DFT results

When an O atom (bonded to 2 In and 1 Ga; to 2 In, 1 Ga and 1 Zn without the defect; 2.95 Å from the defect) at an O vacancy (charge 0; the missing O was bonded to 2 Ga and 1 Zn; nearest metals Ga at 1.1 Å, Zn at 2.1 Å, Ga at 2.8 Å, Ga at 3.0 Å and Ga at 3.2 Å) in InGaZnO<sub>4</sub> with an amorphous structure is calculated with DFT (r2SCAN) (remark: not checked against measurements; a learned potential made the glass; with the core hole its sign may differ), the initial-state oxygen 1s core-electron binding energy minus its mean value in the film without defects is 0.51 eV and the initial-state O 1s core-level shift (CLS) from the same atom's binding energy in the pristine structure is -0.09 eV.
We ran r2SCAN ΔSCF on r2SCAN+rVV10 geometries on a C atom (in C12H15Hf; bonded to 3 C and Hf; one of 2 alike) of the adsorbed product of the step O-Hf(MeCp)2(OMe)* → O-HfH(MeCp)2* + H2C=O (earlier: Hf(MeCp)2Me(OMe) binds at O-H and loses Me as CH4) on α-cristobalite SiO<sub>2</sub>(101) slab with single (Q3) silanols at a coverage of 4.9 nm⁻² (θ = 0.61 nm⁻²) (remark: not checked against measurements; the product may have lower forms) and found that its core-level C 1s binding-energy shift (relative to C bonded to 3 C and Hf in gaseous Hf(MeCp)2Me(OMe)) is 0.56 eV, its initial-state part of the C 1s shift (relative to C bonded to 3 C and Hf in gaseous Hf(MeCp)2Me(OMe)) is 1.05 eV and its final-state (screening) part of the C 1s shift (relative to C bonded to 3 C and Hf in gaseous Hf(MeCp)2Me(OMe)) is -0.49 eV.